Calculated properties

According to GGA-PBEsol, Ca substituting for Sr (9-fold site) in SrGe2 [Pnma] (1 in 8) has a substitutional energy of 0.09 eV.

According to vdW-DF2, Br substituting for Te in PdCs2SeTe [Cm, monoclinic] (1 in 7) (remark: doubtful: it includes the strain energy of another functional's geometry) has a substitutional energy of -0.80 eV.

According to MACE-MPA-0 (machine-learned potential), Sb substituting for Te (site 1 of 2) in Zr3SSe3Te2 [P3m1, trigonal] (1 in 8) (remark: doubtful: it includes the strain energy of another functional's geometry) has a substitutional energy of 1.21 eV.

At the r²SCAN+D3(BJ)-ATM level, Ga substituting for Si (site 2 of 2) in Ti2Si2MoC5 [R3m] (1 in 8) shows a substitutional energy of 1.17 eV.

According to r²SCAN+D3(BJ)-ATM, As substituting for Ge (site 3 of 5) in Sn6Ge5Si5 [P3m1, trigonal] (1 in 15) has a substitutional energy of 0.24 eV.

According to HSE06 hybrid DFT, Ir substituting for Bi in Bi2Ge3O9 [P63/m, hexagonal] (1 in 4) has a substitutional energy of 4.47 eV.

According to DFT-LDA, S substituting for Te in Ga4TeSe3 [Pmn21, orthorhombic] (1 in 4) (remark: doubtful: it includes the strain energy of another functional's geometry) has a substitutional energy of -0.90 eV.

According to DFT-LDA, Hf substituting for Ti in intermetallic Ti3Ir2Sn3 [P-62m, hexagonal] (1 in 9) (remark: doubtful: it includes the strain energy of another functional's geometry) has a substitutional energy of -0.04 eV.

At the HSE06 hybrid DFT level, Ag substituting for Ta in B-Ta2O5 (1 in 8) shows a substitutional energy of 14.92 eV.

According to rVV10, P substituting for Se (site 4 of 4) in hafnium zirconium tantalum selenide (HfZr2TaSe8) [C2/m, monoclinic] (1 in 16) has a substitutional energy of 1.50 eV.

According to HSE06 hybrid DFT, Au substituting for Ag (site 2 of 2) in AgAl5 [P3m1] (1 in 8) has a substitutional energy of -0.50 eV.

According to HSE06 hybrid DFT, Ge substituting for As in GaAs [P42/mnm] (1 in 16) (remark: doubtful: it includes the strain energy of another functional's geometry) has a substitutional energy of 1.76 eV.